Simulation summary

According to LAK on r²SCAN geometries, an O atom (bonded to 3 In and 1 Ga; 3.95 Å from the defect) at interstitial H (charge -1; as H on metal; nearest metals In at 1.8 Å, In at 1.9 Å, Ga at 3.1 Å, In at 3.2 Å and In at 3.4 Å) in amorphous In-Ga oxide (In:Ga = 3:1) (remark: such values missed their lab check; a learned potential made the glass; usually not the lowest form at this charge; includes a lasting rearrangement of the glass) has a quadrupole coupling C_Q of ¹⁷O of 2.46 MHz.
According to r²SCAN+rVV10//rev-vdW-DF2, the dissociation of adsorbed Ti(CH$_{3}$) into adsorbed Ti and adsorbed CH$_{3}$ on the mixed N/Ti-terminated TiN(100) surface (remark: the same calculation in rev-vdW-DF2 missed its lab check) has an activation barrier from the adsorbed reactant of 1.23 eV.
At the r²SCAN+rVV10 level, the reaction Si-O + H2O → Si-OH + H-O of one molecule with one Si-O bond in bond-switch-generated a-SiO$_{2}$ of normal density (product of attack on a representative 1.62 Å Si–O bond, attacked Si initially coordinated by 4 O, leaving O by 2 Si at 157° to that bond) (remark: the glass is a bond-switching model) shows a Bader charge of the attacked Si of 3.27 e, a Bader charge of the leaving O of -1.46 e, a Bader charge of the molecule's O of -1.49 e and a Bader charge of the transferred H of 0.65 e.
At the r²SCAN with half a core hole level, an O atom (neighbours Zn at 2.07 Å (which has 4 O), In at 2.14 Å (6 O), In at 2.18 Å (6 O), In at 2.18 Å (6 O)) in amorphous In-Zn oxide (In:Zn = 1:3) (defect-free, quenched sample 4, 1 eV broadening, energy scale calibrated to ZnO's measured peak) (remark: such values missed their lab check; a learned potential made the glass) shows an onset of the O K-edge absorption (where the cross-section reaches 0.25 Mb) of 531.75 eV, a centroid of the O K-edge absorption (over 528 to 548 eV) of 538.47 eV, a peak energy of the O K-edge absorption (1st of 3 peaks) of 534.3 eV, a peak energy of the O K-edge absorption (2nd of 3 peaks) of 538.0 eV and a peak energy of the O K-edge absorption (3rd of 3 peaks) of 540.1 eV.
According to HSE06 on r²SCAN geometries, a Ga atom (bonded to 5 O; 2.43 Å from the defect) at an O vacancy holding two H (charge +2; as one H on metal and a hydroxyl; the missing O was bonded to 2 In and 1 Ga; nearest metals In at 2.1 Å, In at 2.4 Å, Ga at 2.4 Å, Ga at 3.2 Å and Zn at 3.5 Å) in a-In–Ga–Zn–O with cation ratio In:Ga:Zn = 3:1:2 (remark: such values missed their lab check; a learned potential made the glass) has a quadrupole coupling C_Q of ⁷¹Ga of 20.0 MHz.
According to r²SCAN+rVV10, Si$_{2}$H$_{6}$ on clean β-Ga$_{2}$O$_{3}$(010) (coverage 0.73 per nm², reacted: split into Si2H5 (on O) and H (on Ga), 1 Si-H bond opened) (remark: not checked against measurements; the surface is metastable, as it has a lower form; other products may be lower) has a reactive adsorption energy from the gas (negative if exothermic) of -2.73 eV.
According to rev-vdW-DF2, cyclo[CH$_{2}$CH$_{2}$CH$_{2}$CHCH] adsorbate on the Ru/Si-terminated (110) facet of RuSi (CsCl type) (remark: this method missed its lab check on binding energies) has a harmonic free energy of adsorption at 10 Pa (200 °C) of 0.28 eV, a harmonic free energy of adsorption at 10 Pa (300 °C) of 0.56 eV and a harmonic free energy of adsorption at 10 Pa (400 °C) of 0.83 eV.
According to optB88-vdW//rev-vdW-DF2, the CH$_{3}$CH$_{2}$OH + F → CH$_{3}$CH$_{2}$O + HF reaction with all species adsorbed on Rh(111) (remark: not checked against measurements) has a reaction energy (each species adsorbed separately) of 0.01 eV.
According to LC-ωPBE-D3(BJ)/SMD//B3LYP-D4, the aqueous reaction of OH⁻ with [B(OH)$_{2}$F-OSiH$_{3}$]⁻ (a cluster representing borosilicate glass) that breaks the B–O bond (extra explicit H2O: 3, etchant: 1 mol/L, mechanism: dissociative) (remark: this method missed its lab check; continuum solvation is poor at so high a charge) has a Gibbs energy of the reactant complex relative to the separated reactants (25 °C) of 38.0 kJ/mol, a Gibbs energy of the first transition state relative to the separated reactants (B-O breaks, 25 °C) of 86.2 kJ/mol, a Gibbs energy of the intermediate relative to the separated reactants (with the bond broken and nothing in its place, 25 °C) of 49.4 kJ/mol, a Gibbs energy of the second transition state relative to the separated reactants (B-O forms and 2 H transfers, 25 °C) of 90.8 kJ/mol and a Gibbs energy of the product complex relative to the separated reactants (25 °C) of 13.3 kJ/mol.
At the transition-state theory on ωB97M-V//r²SCAN+rVV10 level, the reaction HfCl4 → HfCl3* + Cl* on amorphous Ta2O5 with 4.7 OH per nm² (1.27 nm² cell, gas at 10 Pa) (remark: r2SCAN+rVV10 missed its lab check on sticking probabilities; an unconfirmed saddle; one patch of a glass that a learned potential made; the slab has a lower form; with estimated vibrations) shows a log10 of the rate constant of the reaction from the adsorbed state in s⁻¹ (250 °C) of 7.9.
At the r²SCAN-D4//ωB97X-D3(BJ) level, the gas-phase oxygen transfer Rh(acac) + N2O → RhO(acac) + N2 (acac: acetylacetonate) (remark: the same calculation in ωB97M-V missed its lab check on activation energies; a ground state's spin is unsure) shows an activation enthalpy at 298 K (from separated reactants, triplet path) of -12.3 kJ/mol.
At the transition-state theory on optB88-vdW//r²SCAN+rVV10 level, the reaction Ru(EtCp)2 → C14H17Ru* + H* (by C-H scission; Ru(EtCp)2 = bis(ethylcyclopentadienyl)ruthenium) at a full inhibitor layer of butanethiol (bound by BuSH → C4H9S* + ½ H2; 5.7 per nm²), less one molecule per cell, on clean Ru(0001) (at a gas pressure of 10 Pa, in a 1.57 nm² simulation cell) (remark: not checked against measurements; an unconfirmed saddle; with estimated vibrations) shows a Arrhenius activation energy of the reaction from the adsorbed state (250 °C) of 0.87 eV, a log10 of the rate constant of the reaction from the adsorbed state in s⁻¹ (250 °C) of 4.4, a log10 of the reverse rate constant in s⁻¹ (250 °C) of 8.4 and a log10 of the reaction probability per collision (250 °C) of -6.0.